DFT results

DFT-PBEsol gives a (100) slab of AgCuAs₂S₂ [Pmn2₁] (3.8 Å film) an average nearest-neighbor distance of 2.252 angstrom, a distance between the top and bottom atomic planes of the slab of 2.505 angstrom and a shortest nearest-neighbor distance of 2.181 angstrom.
DFT-r2SCAN gives Nb a D(E) averaged from about 0.4 eV below to about 0.4 eV above EF of 1.335 states/eV per atom.
DFT-r2SCAN gives neutral hydrogen at an interstitial site (Hᵢ) in TiSi₃O₈ [C2/m] (36-atom cell, from the pure elements) (remark: doubtful: it includes the strain energy of another functional's geometry) a ΔEf of 0.9 eV.
DFT-PBE gives RuMo [R3̄m] a D(E) averaged from about 0.2 eV below to about 0.2 eV above EF of 1.068 states/eV per atom.
DFT-PBE predicts that a neutral indium vacancy (V_In) in GdInN₂ [R3̄m] (28-atom cell) has a calculated largest Eg near the Fermi energy of 1.111 eV and a calculated ε(lowest unoccupied) − ε(highest occupied) of 0.000 eV.
PET-OMat-S+D3(BJ) (machine-learned potential) gives Mg₃Zn₃TeSe₅ [P31m] a Voigt–Reuss–Hill shear modulus of 18.44 GPa, an isotropic Young's modulus in the Voigt–Reuss–Hill (VRH) scheme of 49.55 GPa, a highest zone-center phonon frequency of the computed cell of 302.9 cm⁻¹, a MgZnTe₂–MgZnSe₂ mixing energy (P3m1 endmembers as reference) of -11.64 meV atom⁻¹, a Poisson's ratio (Hill) of 0.343 and a speed of sound (longitudinal, polycrystalline) of 4.218 km/s.
HSE06@PBE predicts that a sheet of In2GaSe3 [Cm] (2 layers) (remark: doubtful) has an electron affinity χ of 4.2 eV.
DFT (LDA) gives a (112̄0) slab of GaAl₂P₃ [P3m1] (5.8 Å film) an electron affinity χ of 5.4 eV.
DFT-r2SCAN gives a (100) slab of Th₂CoN₃ [Immm] (7.0 Å film) a net magnetic moment μ of 0.2 μB/atom.
DFT-PBEsol predicts that a neutral zinc vacancy (V_Zn) (site 1 of 2) in 4H-ZnS [P6₃mc] (under -1.5% of biaxial strain in the (0001) plane, 32-atom cell, Zn-rich) (remark: doubtful) has a ΔEf of 3.8 eV.
RPBE gives the (11-20) surface of hexagonal antiperovskite Ba3NSb [P63/mmc] (7.6 Å film) (remark: doubtful: it includes the strain energy of another functional's geometry) a specific surface energy of 0.5 J m⁻².
DFT-PBE predicts that a neutral aluminum vacancy (V_Al) in AlAs (54-atom cell) has a mean outward relaxation of the nearest neighbours around the defect of -0.081 angstrom and a displacement d_max of the most displaced host atom of 0.081 angstrom.
DFT (LDA) predicts that a (001) slab of epsilon-FeSi-type NiSi (4.5 Å film) has a D(E) averaged from about 0.2 eV below to about 0.2 eV above EF of 0.389 states/eV per atom.
DFT-PBEsol gives a sheet of SnGe3S4 (remark: doubtful) an ionization potential of 4.8 eV.
DFT-PBE predicts that a neutral silicon vacancy (V_Si) (site 4 of 8) in GeSi₄ [R3m] (40-atom cell, Ge-rich) (remark: doubtful: it includes the strain energy of another functional's geometry) has a ΔEf of 2.8 eV.
DFT (LDA) gives a neutral scandium vacancy (V_Sc) (site 1 of 2) in Sc₂InN₃ [P3̄m1] (36-atom cell, from the pure elements) (remark: doubtful: it includes the strain energy of another functional's geometry) a ΔEf of 9.6 eV.
DFT-PBEsol gives W₂MoSi₆ [C222] (remark: doubtful: it includes the strain energy of another functional's geometry) a ΔHf of -0.4 eV per atom.
DFT-PBE predicts that WMoS₃O [Amm2] has a D(E) averaged from about 0.4 eV below to about 0.4 eV above EF of 0.558 states/eV per atom.
DFT-PBE gives CoNi₃Si₈ [Pmmm] a D(E) averaged from about 0.4 eV below to about 0.4 eV above EF of 0.186 states/eV per atom.
MACE-MPA-0 (machine-learned potential) gives PtPdSi [I4̄m2] (remark: doubtful) a Voigt–Reuss–Hill shear modulus of 48.81 GPa, an isotropic Young's modulus in the Voigt–Reuss–Hill (VRH) scheme of 133.3 GPa, a C11 of 234.1 GPa, a C12 of 130.7 GPa, a C44 of 46.96 GPa and a Poisson's ratio (Hill) of 0.365.
DFT-PBE predicts that In2Al2P2SbAs [Pm] (remark: doubtful: it includes the strain energy of another functional's geometry) has an InAlPAs–InAlPSb mixing energy (Pm endmembers as reference) of -7.239 meV atom⁻¹.
SevenNet-l3i5 (machine-learned potential) gives the (11-20) surface of Sn2Si3C2Ge3 [R3m] (5.6 Å film) a specific surface energy of 0.4 J m⁻².
Stillinger-Weber (force field) predicts that Zn₂CdS₃ [Cmc2₁] has a ZnS–CdS mixing energy (P63mc endmembers as reference) of 10.23 meV atom⁻¹.
DFT-PBEsol gives a nitrogen-for-oxygen substitution (N_O) (3-fold site) in LaSc₂RuO₆ [R3] (1 in 24) a substitution energy E_sub of 3.3 eV.